compound	space group	system	method	remark	γ_surf [J/m²]
LaZnPS	R-3m	(11-20) surface, 8.6 Å film	r2SCAN+SOC	doubtful: it includes the strain energy of another functional's geometry	0.52